Simulation summary

Compound, Symmetry, Theory, Result
Mn1 N3 Sr3, "Cmcm, orthorhombic", r²SCAN, highest phonon frequency 752 cm-1; highest longitudinal phonon frequency at gamma 745 cm-1; mean phonon frequency 273 cm-1; Debye temperature of the mean phonon frequency 523 K; widest phonon gap 186 cm-1; zero point energy 50.7 meV/atom
F4 La2 Te1, "R-3m, rhombohedral", r²SCAN, highest phonon frequency 421 cm-1; highest longitudinal phonon frequency at gamma 421 cm-1; mean phonon frequency 196 cm-1; Debye temperature of the mean phonon frequency 377 K; widest phonon gap 0 cm-1; zero point energy 36.5 meV/atom
Gd2CBr, P63/mmc, r²SCAN, highest phonon frequency 421 cm-1; mean phonon frequency 179 cm-1; Debye temperature of the mean phonon frequency 343 K; widest phonon gap 159 cm-1; zero point energy 33.3 meV/atom; isochoric specific heat at 298 K 0.226 J/(g K)
Ga2 S1 Te3 Zn1, "P1, triclinic", r²SCAN+rVV10, highest phonon frequency 340 cm-1; highest longitudinal phonon frequency at gamma 340 cm-1; mean phonon frequency 151 cm-1; Debye temperature of the mean phonon frequency 289 K; widest phonon gap 49 cm-1; zero point energy 28.0 meV/atom
As2 Cl9 Cs2 Rb1, "P-3m1, trigonal", r²SCAN+rVV10, highest phonon frequency 318 cm-1; mean phonon frequency 125 cm-1; Debye temperature of the mean phonon frequency 239 K; widest phonon gap 0 cm-1; zero point energy 23.2 meV/atom; isochoric specific heat at 298 K 0.409 J/(g K)
LiBH4·H2O, P21/c, r²SCAN+rVV10, highest phonon frequency 3623 cm-1; highest longitudinal phonon frequency at gamma 3623 cm-1; mean phonon frequency 1089 cm-1; Debye temperature of the mean phonon frequency 2089 K; widest phonon gap 1079 cm-1; zero point energy 202.6 meV/atom
AgIn5Te8, P-42m, r²SCAN+rVV10, highest phonon frequency 191 cm-1; mean phonon frequency 104 cm-1; Debye temperature of the mean phonon frequency 200 K; widest phonon gap 8 cm-1; zero point energy 19.4 meV/atom; isochoric specific heat at 298 K 0.200 J/(g K)
Li2BeCl4, Pnma, r²SCAN, highest phonon frequency 641 cm-1; highest longitudinal phonon frequency at gamma 641 cm-1; mean phonon frequency 235 cm-1; Debye temperature of the mean phonon frequency 450 K; widest phonon gap 126 cm-1; zero point energy 43.6 meV/atom